Formula	Symmetry	Method	Theoretical smallest direct gap [eV]
Li2LaSbTe3S	Pm	GW (G₀W₀@r2SCAN)	2.040
CaS2O7	P-1	vdW-DF2	5.401